formula; case; method; remark; ¹¹⁵In quadrupolar coupling constant C_Q [MHz]; asymmetry parameter of the nuclear quadrupole interaction
amorphous InGaZnO4 of low density (5.53 g/cm³); "In atom (bonded to 5 O; 3.38 Å from the defect) at interstitial H (charge -1; as a hydroxyl; nearest metals Zn at 2.4 Å, Ga at 2.5 Å, In at 2.5 Å, In at 2.8 Å and Ga at 3.2 Å)"; DFT-r2SCAN; "such values missed their lab check, which had only other elements; a learned potential made the glass; metals trap two of the electrons, and in HSE06 such forms are almost never as stable as charge +1; includes a lasting rearrangement of the glass"; 262; 0.53